Simulation summary

| Crystal | System | Method | Remark | Free-to-bound emission peak (radiative electron capture, initial q = +1) [eV] |
|---|---|---|---|---|
| normal spinel Al2MgO4 | Ir incorporated on the Mg sublattice | r2SCAN with HSE06 band edges | such peaks were too low in GaN | 2.83 |